Calculated properties

Formula; Symmetry; Case; experiment; Theory; Result
PdPtGe; P4/nmm; -; -; r²SCAN; "calculated density 13.01 g/cm3; decomposition energy ΔEd (compound minus competing phases) 35 meV atom⁻¹; cohesive energy 5.00 eV atom⁻¹; total DOS at the Fermi energy 0.16 per eV per atom"
Fe4O5; Cmcm; -; -; r²SCAN; "calculated density 5.73 g/cm3; decomposition energy ΔEd (compound minus competing phases) 90 meV atom⁻¹; cohesive energy 5.16 eV atom⁻¹; total DOS at the Fermi energy 0.23 per eV per atom"
BGeNi4; No. 2; spin polarization neglected; -; r²SCAN; "calculated density 8.61 g/cm3; cohesive energy 5.00 eV atom⁻¹; total DOS at the Fermi energy 0.54 per eV per atom"
Cu2MoO5; No. 12; -; -; r2SCAN+U+rVV10; "calculated density 4.82 g/cm3; decomposition energy ΔEd (compound minus competing phases) 53 meV atom⁻¹"
MgMnO3; R-3; -; -; r²SCAN; "calculated density 4.39 g/cm3; decomposition energy ΔEd (compound minus competing phases) -6 meV atom⁻¹; cohesive energy 5.15 eV atom⁻¹"
AlO3Sb; No. 148; -; -; r2SCAN+rVV10; "calculated density 4.70 g/cm3; decomposition energy ΔEd (compound minus competing phases) 1 meV atom⁻¹; cohesive energy 5.43 eV atom⁻¹"
As2CoMgO7; No. 14; -; -; r2SCAN+U; "calculated density 4.29 g/cm3; decomposition energy ΔEd (compound minus competing phases) 4 meV atom⁻¹"
AlNY3; No. 221; -; -; r²SCAN; "calculated density 4.71 g/cm3; decomposition energy ΔEd (compound minus competing phases) -74 meV atom⁻¹; cohesive energy 5.21 eV atom⁻¹; total DOS at the Fermi energy 0.40 per eV per atom"
PTaV; No. 62; -; -; r²SCAN; "calculated density 10.55 g/cm3; decomposition energy ΔEd (compound minus competing phases) -54 meV atom⁻¹; cohesive energy 6.25 eV atom⁻¹; total DOS at the Fermi energy 0.57 per eV per atom"
AsInSeZn; No. 160; -; -; r2SCAN+rVV10; "calculated density 5.44 g/cm3; decomposition energy ΔEd (compound minus competing phases) 49 meV atom⁻¹; cohesive energy 3.07 eV atom⁻¹"
La3Tl; No. 221; -; -; r²SCAN; "calculated density 7.88 g/cm3; decomposition energy ΔEd (compound minus competing phases) 3 meV atom⁻¹; cohesive energy 3.79 eV atom⁻¹; total DOS at the Fermi energy 1.13 per eV per atom"
α-GaGeTe; -; -; density 5.3 g/cm³ (rhombohedral, directly measured, below X-ray density); vdW-DF-cx; "calculated density 5.42 g/cm3; decomposition energy ΔEd (compound minus competing phases) 2 meV atom⁻¹; total DOS at the Fermi energy 0.00 per eV per atom"
La2Te5; No. 63; -; -; r2SCAN+rVV10; "calculated density 6.75 g/cm3; decomposition energy ΔEd (compound minus competing phases) 1 meV atom⁻¹; cohesive energy 4.39 eV atom⁻¹; total DOS at the Fermi energy 0.18 per eV per atom"
BaFe2O14P4; No. 2; -; -; r2SCAN+U; "calculated density 3.49 g/cm3; decomposition energy ΔEd (compound minus competing phases) -32 meV atom⁻¹"
MnO4Rh2; No. 227; -; -; r2SCAN+U; "calculated density 6.70 g/cm3; decomposition energy ΔEd (compound minus competing phases) -15 meV atom⁻¹"
Al6MoNb; No. 123; -; -; r²SCAN; "calculated density 4.74 g/cm3; decomposition energy ΔEd (compound minus competing phases) 21 meV atom⁻¹; cohesive energy 4.60 eV atom⁻¹; total DOS at the Fermi energy 0.14 per eV per atom"
C2GdTa; No. 166; -; -; r²SCAN; "calculated density 11.24 g/cm3; decomposition energy ΔEd (compound minus competing phases) -4 meV atom⁻¹; cohesive energy 7.34 eV atom⁻¹; total DOS at the Fermi energy 0.15 per eV per atom"
CoCsCuF6; No. 15; -; -; r²SCAN; "calculated density 4.49 g/cm3; decomposition energy ΔEd (compound minus competing phases) -12 meV atom⁻¹; cohesive energy 3.96 eV atom⁻¹"
AlAsSe3; Cmc21; -; -; rev-vdW-DF2; "calculated density 4.94 g/cm3; decomposition energy ΔEd (compound minus competing phases) 19 meV atom⁻¹"
As2O9Sr3Zn; No. 164; -; -; r²SCAN; "calculated density 6.01 g/cm3; decomposition energy ΔEd (compound minus competing phases) 193 meV atom⁻¹; cohesive energy 4.75 eV atom⁻¹"
FeGe3Sc3; No. 12; -; -; r²SCAN; "calculated density 5.40 g/cm3; decomposition energy ΔEd (compound minus competing phases) 27 meV atom⁻¹; cohesive energy 4.79 eV atom⁻¹; total DOS at the Fermi energy 0.44 per eV per atom"
3R-AgO2Sc; -; -; -; r²SCAN; "calculated density 5.57 g/cm3; cohesive energy 5.64 eV atom⁻¹"
CoGa2Hf6; No. 189; -; -; r²SCAN; "calculated density 12.28 g/cm3; decomposition energy ΔEd (compound minus competing phases) 11 meV atom⁻¹; cohesive energy 5.79 eV atom⁻¹"
BiO10V5; No. 1; -; -; r2SCAN+U; "calculated density 5.67 g/cm3; decomposition energy ΔEd (compound minus competing phases) 9 meV atom⁻¹"
BH3Li; No. 12; -; -; r2SCAN+rVV10; "calculated density 0.97 g/cm3; decomposition energy ΔEd (compound minus competing phases) 6 meV atom⁻¹; cohesive energy 3.36 eV atom⁻¹"
AlHNaP; No. 186; -; -; r²SCAN; "calculated density 1.96 g/cm3; decomposition energy ΔEd (compound minus competing phases) -69 meV atom⁻¹; cohesive energy 3.19 eV atom⁻¹"
Cd2CuGaTe4; No. 121; -; -; r2SCAN+rVV10; "calculated density 5.90 g/cm3; decomposition energy ΔEd (compound minus competing phases) 24 meV atom⁻¹; cohesive energy 2.87 eV atom⁻¹"
Sc3TiN4; Pm-3m; -; -; r²SCAN; "calculated density 4.58 g/cm3; cohesive energy 6.59 eV atom⁻¹; total DOS at the Fermi energy 0.163 per eV per atom"
AgCa2Ge2; No. 12; -; -; r²SCAN; "calculated density 4.83 g/cm3; decomposition energy ΔEd (compound minus competing phases) 9 meV atom⁻¹; cohesive energy 3.57 eV atom⁻¹; total DOS at the Fermi energy 0.32 per eV per atom"
MgNi3Si2; No. 194; -; -; GGA-PBEsol; "calculated density 5.84 g/cm3; decomposition energy ΔEd (compound minus competing phases) 23 meV atom⁻¹; total DOS at the Fermi energy 0.41 per eV per atom"
Cd4Se3S; Pmn21; -; -; r2SCAN+rVV10; "calculated density 5.42 g/cm3; decomposition energy ΔEd (compound minus competing phases) 2 meV atom⁻¹; cohesive energy 2.79 eV atom⁻¹"
PbSb2O6-type SrSb2O6; P-31m; -; -; r²SCAN; "calculated density 5.42 g/cm3; decomposition energy ΔEd (compound minus competing phases) -104 meV atom⁻¹; cohesive energy 4.74 eV atom⁻¹"